Computed values

crystal & space group & system & theory & calculated width of the largest electronic gap close to E$_F$ [eV] & calculated E$_{LUMO}$ − E$_{HOMO}$ [eV] & expt. \\
\hline
Mg$_2$ZnWO$_6$ & R3, #146 & $\mathrm{Au_{Mg}}$ (site 2 of 2), 1/8 substitution & PBEsol & 1.341 & 0.000 & - \\
K$_2$Ag$_2$GeSe$_4$ & Fddd, #70 & $\mathrm{Ra_{K}}$, 1/8 substitution & EV93 & 1.070 & 0.000 & undoped K2Ag2GeSe4 (orthorhombic): band gap 2.0 eV \\
Ba$_4$N$_2$FBr & R$\bar{3}$m, #166 & - & GW (G0W0@r2SCAN) & 1.832 & 1.832 & - \\
Ba2Sn3S8 & C2/m & neutral Sn vacancy (site 2 of 2), 26-atom cell & PBEsol & 0.665 & 0.665 & - \\